Simulation summary

compound & symmetry & theory & theoretical band gap [eV] \\
\hline
Ce$_8$TiS$_{17}$ & C2/m & hybrid DFT (HSE06) & 0.18 \\
Mn2FeWO6 & P1 & hybrid DFT (HSE06) & 2.21 \\
ZnIrF$_6$ & R$\bar{3}$ & hybrid DFT (HSE06) & 2.10 \\
Cu$_3$(P$_2$O$_7$)$_2$ & P$\bar{1}$ & hybrid DFT (HSE06) & 1.77 \\